{"compound": "C14 Mn2Sc", "method": "GGA-PBE", "remark": "in its own antiferromagnetic order", "total magnetic moment per atom [μB per atom]": 0.00}
{"compound": "GdNO5H2", "space_group": "P21", "method": "PBE+D3", "remark": "in its own antiferromagnetic order", "total magnetic moment per atom [μB per atom]": 0.00}
{"compound": "AlB2-type MnB2", "method": "LDA", "remark": "in its own antiferromagnetic order", "total magnetic moment per atom [μB per atom]": 0.00, "measured": "saturation moment per atom = 0.0633 μB (AlB2 type)"}
{"compound": "modified-fluorite RuO2", "method": "optB86b-vdW", "total magnetic moment per atom [μB per atom]": 0.00}
{"compound": "NaCl-type SmS", "system": "4f electrons not frozen in the core", "method": "HSE", "total magnetic moment per atom [μB per atom]": 3.00}
{"compound": "Heusler AlVMn2", "method": "optB88-vdW", "total magnetic moment per atom [μB per atom]": 0.50, "measured": "saturation moment per atom = 0.455 μB (L2_1)"}
{"compound": "Heusler SnTiPd2", "space_group": "Fm-3m", "method": "r²SCANh", "total magnetic moment per atom [μB per atom]": 0.00}
{"compound": "V4KO10", "space_group": "Cmcm", "method": "PBE+U", "total magnetic moment per atom [μB per atom]": 0.07}
{"compound": "berthierite (FeSb2S4)", "space_group": "Pnma", "method": "HSE", "remark": "in its own antiferromagnetic order", "total magnetic moment per atom [μB per atom]": 0.00}
{"compound": "wüstite (FeO)", "method": "GGA-PBE", "remark": "in its own antiferromagnetic order", "total magnetic moment per atom [μB per atom]": 0.00}
{"compound": "filled skutterudite Fe4CaSb12", "method": "optB86b-vdW", "total magnetic moment per atom [μB per atom]": 0.12}
{"compound": "B2 NiTi", "method": "r²SCAN+D4", "total magnetic moment per atom [μB per atom]": 0.00}
{"compound": "Gd2Ba3P4S16", "space_group": "Pbcn", "method": "rev-vdW-DF2", "remark": "in its own antiferromagnetic order", "total magnetic moment per atom [μB per atom]": 0.00}
{"compound": "InGdBa2Se5", "space_group": "Cmc21", "method": "rVV10", "remark": "in its own antiferromagnetic order", "total magnetic moment per atom [μB per atom]": 0.00}
{"compound": "UN", "space_group": "Fm-3m", "method": "r²SCAN0", "remark": "in its own antiferromagnetic order", "total magnetic moment per atom [μB per atom]": 0.00}
{"compound": "Cr2GeC MAX phase", "space_group": "P63/mmc", "method": "revTPSS", "remark": "in its own antiferromagnetic order", "total magnetic moment per atom [μB per atom]": 0.00}
{"compound": "CuSO4", "space_group": "Pnma", "method": "revTPSS", "remark": "in its own antiferromagnetic order", "total magnetic moment per atom [μB per atom]": 0.00}
{"compound": "Co3Nb", "space_group": "P63mc", "method": "r²SCAN+rVV10", "total magnetic moment per atom [μB per atom]": 1.20, "measured": "Co3Nb (C15, Fd-3m): saturation moment per atom = 0.128 μB"}
{"compound": "AlGdO3 perovskite", "method": "GGA-PBE", "remark": "in its own antiferromagnetic order", "total magnetic moment per atom [μB per atom]": 0.00}
{"compound": "GaCoFe2", "space_group": "F-43m", "method": "rev-vdW-DF2", "total magnetic moment per atom [μB per atom]": 1.27, "measured": "GaCoFe2 (L2_1, Fm-3m): saturation moment per atom = 1.27 μB"}
{"compound": "L12 Pt3Lu", "method": "revPBE", "total magnetic moment per atom [μB per atom]": 0.00}
{"compound": "A15 GaV3", "space_group": "Pm-3n", "method": "AM05", "total magnetic moment per atom [μB per atom]": 0.00}
{"compound": "TiBr2", "space_group": "P-3m1", "method": "optB86b-vdW", "remark": "in its own antiferromagnetic order", "total magnetic moment per atom [μB per atom]": 0.00}
{"compound": "HgGdCsSe3", "space_group": "Cmcm", "method": "AM05", "remark": "in its own antiferromagnetic order", "total magnetic moment per atom [μB per atom]": 0.00}
{"compound": "CuNd2BaO5", "space_group": "P4/mbm", "method": "B3LYP", "remark": "4f moments left out", "total magnetic moment per atom [μB per atom]": 0.11}
{"compound": "MnSiO3 clinopyroxene", "method": "vdW-DF3-opt2", "remark": "in its own antiferromagnetic order", "total magnetic moment per atom [μB per atom]": 0.00}
{"compound": "C15 LaRu2", "space_group": "Fd-3m", "method": "HSE06+D3", "total magnetic moment per atom [μB per atom]": 0.00}
{"compound": "rock-salt TmTe", "system": "4f electrons not frozen in the core", "method": "PBE0", "remark": "in its own antiferromagnetic order", "total magnetic moment per atom [μB per atom]": 0.00}
{"compound": "WTe2", "space_group": "Pmn21", "method": "r²SCAN", "total magnetic moment per atom [μB per atom]": 0.00}
{"compound": "MoPt2-type Pt2V", "space_group": "Immm", "method": "rev-vdW-DF2", "total magnetic moment per atom [μB per atom]": 0.00}
{"compound": "MnPSe3", "space_group": "R-3", "method": "GGA-PBE", "remark": "in its own antiferromagnetic order", "total magnetic moment per atom [μB per atom]": 0.00}
{"compound": "Cr2N", "space_group": "P-31m", "method": "optB86b-vdW", "total magnetic moment per atom [μB per atom]": 0.00}